Computed values

Task: estimate the GGA-PBE result for SnSiC2 (P63mc).
Answer: direction-averaged hole mass mh (harmonic mean) 0.470 m₀, G_VRH 113.8 GPa, VRH-averaged elastic modulus E 275.4 GPa, c11 320.3 GPa and c12 85.01 GPa

Q: What does GGA-PBE give for Mo3Zr3Si2 (R32) (+2% biaxial (0001) strain at constant perpendicular cell length)?
A: The average DOS within approximately ±0.2 eV of the Fermi level is 1.066 states/eV per atom.

Q: What does GGA-PBEsol give for AgCo2Al3 (P2/m)?
A: The average DOS within approximately ±0.2 eV of the Fermi level is 0.542 states/eV per atom.

Task: estimate the HSE06@PBE result for CdHg5Te6 (C2) (+3% biaxial strain in the (001) plane, other dimensions held).
Answer: calculated band gap 1.16 eV

Task: estimate the GGA-PBEsol result for PbTiO2S (P4/mmm).
Answer: volume per atom 15.1 Å³ per atom

Task: estimate the GGA-PBEsol result for WNbO4 (Cmmm).
Answer: unit cell dimension a 6.982 Å, b lattice parameter 7.043 Å, c lattice constant 2.765 Å, D_calc 8.323 g/cm³, average nearest-neighbour interatomic distance 1.991 Å and shortest center-to-vertex distance in the Nb coordination polyhedron 2.026 Å

Q: What does SevenNet-l3i5 (machine-learned potential) give for Sr2GeSi2O8 (P4bm)?
A: The lowest q = 0 optical phonon frequency ν_opt (minus sign if imaginary) is -57.06 1/cm.

Q: What does DFT-LDA give for CuCo (P-6m2) (ε_biax = +2.25% in the (10-10) plane)?
A: The magnetic moment per atom is 0.73 μB per atom.